1. short-circuited TiN(111)/Pca2_1-Hf0.5Zr0.5O2(001)/TiN(111) heterostructure with each electrode terminated by its Ti plane, 8 cation planes thick, ordered alloy, rock-salt TiN strained to fit the film, abrupt single-domain model, polarization counted from cubic fluorite, with Al in place of the metal of the electrode's first plane at its top interface, at the bottom electrode: LDA on r2SCAN+rVV10 geometries (remark: the same calculation in r2SCAN+rVV10 missed its lab check; electrons in the film probably pin an interface's barrier; includes any change in the interface's bonding) ferroelectric modulation of the electron barrier height (polarisation away from minus towards the electrode) 0.51 eV